First-principles data

crystal  case  method  remark  result
N vacancy with added 2 H near the interface of pseudomorphic Al0.25Ga0.75N on GaN(0001)  1.0 Å into the Al0.25Ga0.75N from interface 1, the Ga face, (0001), of GaN against Al0.25Ga0.75N  hybrid DFT (HSE06)  one site in one model; this method missed its lab check  Fermi-contact term A_iso for Ga-69, atom of highest spin density, q = +2 1041.1 MHz
complex of one nitrogen vacancy and 2 hydrogen atoms near the interface of Si3N4 on the polar surfaces of GaN  in the GaN, 6.0 Å away from interface 2 with Si3N4, nitrogen face (000-1)  hybrid DFT (HSE06)  one site in one model; its depth differs with its charge; this method missed its lab check  Fermi-contact term A_iso for Ga-69, atom of highest spin density, q = +2 955.5 MHz
vacant arsenic site near the boundary between the HfO2 overlayer and gallium-terminated GaAs(001)  1.8 Å from interface 1 toward the GaAs bulk, top cation-terminated (001) GaAs/HfO2 boundary, bonds to 4 Ga  hybrid DFT (HSE06)  one site in one model; this method missed its lab check  Fermi-contact term A_iso for Ga-69, atom of highest spin density, q = +2 1678.9 MHz
arsenic vacancy with H added, close to the interface between Al2O3 and Ga-terminated GaAs(001)  1.7 Å beneath interface 1 in GaAs, upper cation-terminated (001) GaAs–Al2O3 interface  hybrid DFT (HSE06)  one site in one model; the passivant doesn't stay bonded at the defect; its depth differs with its charge; this method missed its lab check  Fermi-contact term A_iso for Ga-69, atom of highest spin density, q = +3 2023.7 MHz
an N vacancy with added 2 H near the interface of Al2O3 on Al0.25Ga0.75N(0001)  1.5 Å into the Al0.25Ga0.75N from interface 1, the Ga face, (0001), of Al0.25Ga0.75N against Al2O3  hybrid DFT (HSE06)  one site in one model; its depth differs with its charge; this method missed its lab check  Fermi-contact term A_iso for Ga-69, atom of highest spin density, q = +2 1045.7 MHz